compound  symmetry  system  functional  result
Sc<sub>2</sub>CaS<sub>4</sub>  Pnma  temperature: 300  DFT-r2SCAN  κ<sub>L</sub> along the highest-κ direction at 300 K (r2SCAN, BTE) 7.38 W/mK; average LTC at 300 K excluding isotope scattering, from r2SCAN Boltzmann transport calculations 4.88 W/mK; four-phonon scattering rate of heat-carrying phonons normalized to their total rate at 300 K (Boltzmann equation, r2SCAN functional) 6 %; κ-weighted median phonon MFP (r2SCAN, BTE, 300 K) 20.8 nm
LiBeB4N5  Cmcm  -  DFT-HSE06  computed min. direct gap 5.37 eV
NiMgTbH<sub>4</sub>  P2<sub>1</sub>3  element: Ni  r2SCAN, with a core hole  site-averaged nickel 2p3/2 XPS binding energy calculated with a core hole 853.97 eV; largest Ni 2p3/2 core-level shift between any two sites 0.00 eV
InCsSiS<sub>4</sub>  I222  -  r2SCAN+rVV10  volume 31 Å3/atom